Simulation summary

InGaAl2NP3 (space group Cm) by GFN1-xTB (tight binding) (remark: doubtful: it includes the strain energy of another functional's geometry) -> mixing energy relative to In2Al2NP3 and Ga2Al2NP3 in the P3m1 structure -45.13 meV per atom